an extra O atom in amorphous Ti47N33O20, in one cell, at the highest saddle of the easiest endless path, with nearby atoms Ti 2.02, Ti 2.02, Ti 2.28 Å away, without zero-point energy by PBEsol on rescaled r²SCAN geometries (remark: not checked against measurements; the glass itself settled at a site, which makes this unsure; a cell of the glass isn't fully settled; the settled glass's own saddles weren't calculated, which makes the barrier unsure; a most stable site has a host atom moved to another place, and a lower one may have been missed; one hop may have a higher saddle; exchange with the host's own atoms wasn't searched, and may be easier; for H in metallic glasses such barriers are mostly above the measured ones; a learned potential made the glass) => E_a for diffusion 2.29 eV
an extra N atom in amorphous Ta50N32O18, in one cell, at the highest saddle of the easiest endless path, with nearby atoms Ta 1.95, Ta 1.96, Ta 2.02, Ta 2.15 Å away, without zero-point energy by r²SCAN (remark: not checked against measurements; a site's energy may be too low, if the glass itself settled; a most stable site has a host atom moved to another place, and a lower one may have been missed; exchange with the host's own atoms wasn't searched, and may be easier; for H in metallic glasses such barriers are mostly above the measured ones; a learned potential made the glass) => E_a for diffusion 2.97 eV
an extra C atom in amorphous Ta2N, in one cell, at the highest saddle of the easiest endless path, with nearby atoms Ta 2.00, Ta 2.03, Ta 2.18, Ta 2.42 Å away, without zero-point energy by RPBE on rescaled r²SCAN geometries (remark: not checked against measurements; a most stable site has a host atom moved to another place, and a lower one may have been missed; an unconverged hop may be higher; for H in metallic glasses such barriers are mostly above the measured ones; a learned potential made the glass) => E_a for diffusion 2.87 eV